HSE06 ΔSCF gives a Ge atom (bonded to 2 Si at 2.38 to 2.39 Å and 2 Ge at 2.42 to 2.44 Å; 3.8 Å from the defect's centre; 2.1 Å into the Si0.5Ge0.5 from the interface) at a Ge vacancy (charge 0; 4.9 Å into the Si0.5Ge0.5 from the interface) in a stack of pseudomorphic Si$_{0.5}$Ge$_{0.5}$/Si(001) (remark: atoms' shifts narrowly missed their lab check; one small model of the interface) a ΔBE (Ge 2p, same atom, with defect minus without) of -0.08 eV.
r²SCAN ΔSCF on HSE06 geometries predicts that a Ge atom (bonded to 4 O at 1.72 to 1.74 Å; 4.9 Å into the amorphous GeO2 from the interface) in a stack of GeO$_2$/Ge(001) interface (remark: atoms' shifts narrowly missed their lab check; one small model of the interface; includes this model's interface dipole) has an E$_B$ − ⟨E$_B$⟩ for Ge 2p (average taken inside the Ge layer) of 2.20 eV.
r²SCAN ΔSCF predicts that a Li–B defect pair (Li$_\text{i}$–B$_\text{Ge}$) in Ge (at the measured lattice, charge 0, atom: Ge with 1 B at 2.19 Å, 3 Ge at 2.47 to 2.54 Å and 1 Li at 2.64 Å, 2.2 Å from the defect) (remark: such values missed their lab check; one k-point can split like atoms by about 0.3 eV) has a Ge 2p core-level binding energy shift from the defect-free crystal of 0.03 eV, a Ge 2p initial-state CLS vs. defect-free bulk of 0.01 eV and a core-hole screening component of the germanium 2p XPS chemical shift vs. the defect-free crystal of 0.02 eV.
PBEsol ΔSCF on HSE06 geometries predicts that a Ge atom (bonded to 4 Si at 2.39 to 2.53 Å; 2.3 Å from the defect's centre; 0.5 Å into the Si0.75Ge0.25 from the interface) at a Ge vacancy (charge 0; 2.1 Å into the Si0.75Ge0.25 from the interface) in a stack of SiO$_2$/Si$_{0.75}$Ge$_{0.25}$(001) strained to Si (remark: atoms' shifts narrowly missed their lab check; one small model of the interface; the alloy is an ordered stand-in) has a Ge 2p core-level shift relative to the mean binding energy inside defect-free Si$_{0.75}$Ge$_{0.25}$ of -0.09 eV, a Ge 2p initial-state shift with respect to the average binding energy in the interior of the Si$_{0.75}$Ge$_{0.25}$ without the defect of -0.20 eV and a Ge 2p CLS, final-state term (zero at the mean line inside defect-free Si$_{0.75}$Ge$_{0.25}$) of 0.11 eV.